- C15 MgCu2: rVV10 lattice constant a 7.073 Å; vs observed: a = 7.02 Å (Cu2Mg type)